r2SCAN predicts that P-4m2 GaAlAs2 doped with 1.4×10²¹ cm⁻³ Te (6.25% of the As sites) (ordered alloy, periodic array of neutral dopants, at the undoped r2SCAN lattice, site symmetry mm2) (remark: not checked against measurements) has a mean nearest-neighbor distance of Te of 2.683 Å, a shortest nearest-neighbor distance of Te of 2.663 Å, a longest nearest-neighbor distance of Te of 2.703 Å, a displacement of Te from the lattice site of 0.01 Å and a mean nearest-neighbor distance of the replaced atom in the undoped host of 2.457 Å.